Computed values

According to PET-OMat-S (machine-learned potential), TiNb2Mo4Al [R-3m] has a volume per atom of 16 Å³ per atom. According to HSE, a (0 1 0) slab of Ti5WGe2Si2 [Cmmm] (t_film = 4.4 Å) has an electronic density of states near the Fermi level (within about 0.2 eV) of 0.269 states/eV per atom.